Relaxed structures from a DFT study of the reaction SiClF3* → SiF3* + Cl* on Si-terminated tetragonal WSi2(112) precovered with 9.6 F per nm²

They can include metastable forms and reference structures, such as a clean host or a free molecule. Learned potentials proposed many of the starting structures, and made any amorphous part.

A slab (F12Si60W24), relaxed in rev-vdW-DF2 with the first 48 atoms held:
96
Lattice="12.8777 0 0 -3.2607 9.6582 0 0 0 27.5" pbc="T T F"
Si 3.079 3.092 6
Si 9.518 3.092 6
Si -0.154 6.311 6
Si 6.285 6.311 6
Si 3.051 9.531 6
Si 9.49 9.531 6
Si 5.51 2.3 6.67
Si 11.949 2.3 6.67
Si 2.276 5.519 6.67
Si 8.715 5.519 6.67
Si -0.957 8.739 6.67
Si 5.482 8.739 6.67
W 1.479 1.485 7.322
W 7.918 1.485 7.322
W 4.685 4.705 7.322
W 11.124 4.705 7.322
W 1.451 7.924 7.322
W 7.89 7.924 7.322
Si 3.887 0.671 7.973
Si 10.326 0.671 7.973
Si 0.654 3.89 7.973
Si 7.093 3.89 7.973
Si 3.86 7.109 7.973
Si 10.299 7.109 7.973
Si 3.085 3.098 8.643
Si 9.524 3.098 8.643
Si -0.148 6.317 8.643
Si 6.29 6.317 8.643
Si 3.057 9.537 8.643
Si 9.496 9.537 8.643
W 5.493 2.283 9.294
W 11.932 2.283 9.294
W 2.26 5.503 9.294
W 8.699 5.503 9.294
W -0.973 8.722 9.294
W 5.465 8.722 9.294
Si 1.462 1.468 9.946
Si 7.901 1.468 9.946
Si 4.668 4.688 9.946
Si 11.107 4.688 9.946
Si 1.435 7.907 9.946
Si 7.874 7.907 9.946
Si 3.893 0.676 10.616
Si 10.332 0.676 10.616
Si 0.66 3.896 10.616
Si 7.099 3.896 10.616
Si 3.866 7.115 10.616
Si 10.304 7.115 10.616
W 3.059 3.086 11.222
W 3.045 9.515 11.232
W 9.487 9.506 11.206
W 9.495 3.08 11.252
W -0.163 6.313 11.284
W 6.284 6.326 11.308
Si 2.256 5.522 11.883
Si 5.495 8.732 11.899
Si 5.488 2.267 11.963
Si 11.96 2.281 11.969
Si 8.69 5.482 11.989
Si -0.965 8.745 11.973
Si 7.921 7.951 12.606
Si 7.877 1.48 12.738
Si 4.626 4.635 12.679
Si 11.122 4.708 12.692
Si 1.426 7.916 12.736
Si 1.432 1.441 12.784
W 10.311 7.148 13.135
W 3.954 0.734 13.219
W 10.373 0.685 13.189
W 0.688 3.928 13.179
W 7.074 3.929 13.174
W 3.891 7.139 13.167
Si 9.631 3.037 13.784
Si 3.034 3.05 13.779
Si 3.022 9.5 13.779
Si 9.513 9.522 13.773
Si -0.09 6.26 13.871
Si 6.083 6.162 13.956
Si 2.555 5.391 14.37
Si 5.335 9.109 14.518
Si 8.552 4.77 14.944
Si -1.246 8.104 14.951
F -0.353 2.848 15.11
F 6.166 2.956 15.121
F 9.44 6.18 15.056
F -0.277 9.443 15.157
Si 4.988 1.788 15.345
F 6.827 6.834 15.283
Si 11.392 1.59 15.364
F 5.215 9.056 16.123
F 12.266 0.638 16.349
F 5.71 0.796 16.392
F 3.998 2.559 16.368
F 10.447 2.291 16.469
F 8.319 4.482 16.491
F -1.56 7.801 16.484
